DFT results

At the r2SCAN level, intermetallic MoWIr4Al2 [P4/mmm, tetragonal] shows a lattice constant a of 4.022 Å, a lattice constant c of 7.003 Å, a density of 16.16 g/cm³, a mean distance to the nearest neighbour of 2.626 Å and a mean distance from W to its 12 nearest neighbours of 2.782 Å.
At the r2SCAN level, an arsenic dopant on a silicon site (As_Si) (site 5 of 5) in CoPtNi2Si5 (cobalt platinum nickel silicide) [P3m1, trigonal] (1 in 20) shows a lattice constant a of 3.740 Å, a lattice constant c of 9.980 Å, a mean distance from the doped site to its 4 nearest neighbours of 2.335 Å and a change in volume per atom of 1.042 %.
At the r2SCAN level, Ta substituting for Cu in θ-Al2Cu [I4/mcm] (25% Ta) shows a lattice constant a of 6.066 Å, a lattice constant c of 5.069 Å, a mean distance from the doped site to its 10 nearest neighbours of 2.688 Å and a change in volume per atom of 7.986 %.
According to r2SCAN, Lu substituting for Sc (10-fold site) in Sc3Pd2 [R-3] (1 in 18) has a lattice constant a of 8.264 Å, a lattice constant c of 15.34 Å, a mean distance from the doped site to its 10 nearest neighbours of 3.057 Å and a change in volume per atom of 0.731 %.
At the PBEsol level, intermetallic LaMoCuAl5 [C2, monoclinic] shows a lattice constant a of 8.480 Å, a lattice constant b of 9.830 Å, a lattice constant c of 3.945 Å, a density of 4.944 g/cm³, a mean distance to the nearest neighbour of 2.571 Å and a mean distance from Mo to its 7 nearest neighbours of 2.586 Å.
At the r2SCAN level, Sn5Ge8C [Cm] shows a lattice constant a of 7.182 Å, a lattice constant b of 4.147 Å and a lattice constant c of 23.87 Å.
At the HSE06+D3 level, HfZrSnS6 (hafnium zirconium tin sulfide) [R3, rhombohedral] shows a lattice constant a of 6.320 Å, a lattice constant c of 18.23 Å, a density of 4.588 g/cm³, a mean distance to the nearest neighbour of 2.546 Å and a mean spacing of the layers of 6.076 Å.
At the r2SCAN level, Au4In2SnSb (gold indium tin antimonide) [I4/mmm, tetragonal] shows a lattice constant a of 5.668 Å and a lattice constant c of 11.45 Å.
According to r2SCAN, Mn substituting for Mg in MgScZr2C [P4/mmm] (1 in 8) has a lattice constant a of 4.601 Å, a lattice constant c of 4.566 Å, a mean distance from the doped site to its 12 nearest neighbours of 3.200 Å and a change in volume per atom of -0.398 %.
According to r2SCAN, a germanium dopant on a bismuth site (Ge_Bi) in BaBiO6SbSr [R3, rhombohedral] (1 in 4) has a lattice constant a of 5.964 Å, a lattice constant c of 14.53 Å, a mean distance from the doped site to its 6 nearest neighbours of 2.184 Å and a change in volume per atom of -2.400 %.
According to r2SCAN, Sn substituting for Bi in YZrBi [I4/mmm] (1 in 10) has a lattice constant a of 4.333 Å, a lattice constant c of 16.95 Å, a mean distance from the doped site to its 9 nearest neighbours of 3.107 Å and a change in volume per atom of -0.187 %.
According to r²SCAN+rVV10, Ru substituting for Ta (13-fold site) in Ta2Se [P4/nmm] (1 in 16) has a lattice constant a of 3.355 Å, a lattice constant c of 10.10 Å, a mean distance from the doped site to its 13 nearest neighbours of 2.966 Å and a change in volume per atom of 0.344 %.
At the r2SCAN level, a zinc dopant on a platinum site (Zn_Pt) in intermetallic YPtPdIn [F-43m, cubic] (1 in 8) shows a lattice constant a of 6.758 Å, a mean distance from the doped site to its 8 nearest neighbours of 2.947 Å and a change in volume per atom of 0.218 %.
According to r2SCAN, RbK2Cl3 (rubidium potassium chloride) [Immm, orthorhombic] has a lattice constant a of 4.515 Å, a lattice constant b of 6.415 Å, a lattice constant c of 13.59 Å, a density of 2.279 g/cm³, a mean distance to the nearest neighbour of 3.154 Å and a shortest distance between two atoms of 3.131 Å.
At the r2SCAN level, Sc6S5 (scandium sulfide) [C2/m, monoclinic] shows a lattice constant a of 6.310 Å, a lattice constant b of 10.92 Å and a lattice constant c of 6.320 Å.
When Rh (Fm-3m) is measured, a = 3.804 Å (cF4) and the density is 12.41 g/cm³ (at STP). At the r2SCAN level, Rh [Fm-3m] shows a lattice constant a of 3.805 Å, a density of 12.41 g/cm³, a mean distance to the nearest neighbour of 2.690 Å and a shortest distance between two atoms of 2.690 Å.
According to r2SCAN, Cd substituting for Zn in Zr4ZnInC2 [P-6m2] (1 in 4) has a lattice constant a of 3.340 Å, a lattice constant c of 14.85 Å, a mean distance from the doped site to its 12 nearest neighbours of 3.214 Å and a change in volume per atom of 0.965 %.
According to r2SCAN, Ta substituting for Ti (site 2 of 3) in Li2Ti6O13 [C2/m] (1 in 12) has a lattice constant a of 15.40 Å, a lattice constant b of 3.755 Å, a lattice constant c of 9.215 Å, a mean distance from the doped site to its 6 nearest neighbours of 2.004 Å and a change in volume per atom of 1.162 %.
At the r2SCAN level, C3GeSi [Imm2, orthorhombic] shows a lattice constant a of 2.802 Å, a lattice constant b of 16.17 Å, a lattice constant c of 4.395 Å, a density of 4.561 g/cm³, a mean distance to the nearest neighbour of 1.737 Å and a mean distance from Si to its 4 nearest neighbours of 1.869 Å.
At the r²SCAN+rVV10 level, Mo3Se7TaTe [Cm, monoclinic] shows a lattice constant a of 26.90 Å, a lattice constant b of 3.377 Å and a lattice constant c of 5.847 Å.
At the r²SCAN+rVV10 level, a magnesium dopant on a bismuth site (Mg_Bi) (next to 6 Te) in sulphotsumoite (Bi3STe2) (1 in 18) shows a lattice constant a of 4.298 Å, a lattice constant c of 23.77 Å, a mean distance from the doped site to its 6 nearest neighbours of 2.998 Å and a change in volume per atom of -1.226 %.
At the r2SCAN level, Hf2CrN3 (hafnium chromium nitride) [P-3m1, trigonal] shows a lattice constant a of 3.151 Å and a lattice constant c of 14.89 Å.
At the r²SCAN+rVV10 level, MoSnS4 [Pmmn] shows a lattice constant a of 3.372 Å, a lattice constant b of 11.91 Å, a lattice constant c of 6.174 Å, a density of 4.592 g/cm³, a mean distance to the nearest neighbour of 2.453 Å and a mean distance from S to its 2 nearest neighbours of 2.470 Å.
At the r2SCAN level, a nitrogen dopant on an oxygen site (N_O) (next to 1 Pd) in Sr2PdO4 (strontium palladium oxide) [Pbam, orthorhombic] (1 in 16) shows a lattice constant a of 6.115 Å, a lattice constant b of 9.860 Å, a lattice constant c of 3.314 Å, a mean distance from the doped site to its nearest neighbour of 1.936 Å and a change in volume per atom of 0.669 %.
At the r²SCAN+D3(BJ) level, SSiTe [P21/c, monoclinic] shows a lattice constant a of 7.456 Å, a lattice constant b of 7.682 Å, a lattice constant c of 6.665 Å, a density of 3.572 g/cm³, a mean distance to the nearest neighbour of 2.261 Å and a β of the conventional cell of 113.9 °.
At the PBEsol level, an iron dopant on a molybdenum site (Fe_Mo) in intermetallic MoCo4Pt [F-43m, cubic] (1 in 4) shows a lattice constant a of 6.549 Å, a mean distance from the doped site to its 16 nearest neighbours of 2.745 Å and a change in volume per atom of 1.148 %.
According to r²SCAN+D3(BJ), VSnS4 [Pmn21] has a lattice constant a of 3.466 Å, a lattice constant b of 6.236 Å, a lattice constant c of 11.49 Å, a density of 3.982 g/cm³, a mean distance to the nearest neighbour of 2.408 Å and a mean spacing of the layers of 5.747 Å.
At the r2SCAN level, S substituting for N in Mn7PdN2 [P4/mmm] (1 in 8) shows a lattice constant a of 4.049 Å, a lattice constant c of 8.068 Å, a mean distance from the doped site to its 6 nearest neighbours of 2.196 Å and a change in volume per atom of 3.834 %.
According to PBEsol, Ge2N8SiZr3 [Imm2, orthorhombic] has a lattice constant a of 5.894 Å, a lattice constant b of 6.192 Å and a lattice constant c of 9.082 Å.
At the r2SCAN level, Ti2RhSi2 (titanium rhodium silicide) [P4/mbm, tetragonal] shows a lattice constant a of 6.108 Å and a lattice constant c of 3.892 Å.
According to r2SCAN, a molybdenum dopant on a tungsten site (Mo_W) in Sr2CoWO6 (strontium cobalt tungsten oxide) [P21/c, monoclinic] (1 in 4) has a lattice constant a of 5.608 Å, a lattice constant b of 5.576 Å, a lattice constant c of 9.690 Å, a mean distance from the doped site to its 6 nearest neighbours of 1.922 Å and a change in volume per atom of -0.315 %.
At the r2SCAN level, a silicon dopant on a phosphorus site (Si_P) (site 3 of 6) in Al2In5NP6 [P1, triclinic] (1 in 12) shows a lattice constant a of 3.967 Å, a lattice constant b of 8.980 Å, a lattice constant c of 9.873 Å, a mean distance from the doped site to its 4 nearest neighbours of 2.486 Å and a change in volume per atom of 0.947 %.